{"formula": "clean Cu(111)", "case": "surface Cu atom (bonded to 9 Cu, and to I of the adsorbate; 0.1 Å above the adsorbate-free surface's top heavy atom) beside intact adsorbed HI, coverage 1.14 per nm²", "xc": "r²SCAN+rVV10", "remark": "at best metastable, as a reacted form is lower", "shortest Cu-Cu bond distance [Å]": 2.53, "maximum Cu–Cu bond length [Å]": 2.54, "surface–adsorbate Cu–I bond length [Å]": 2.73}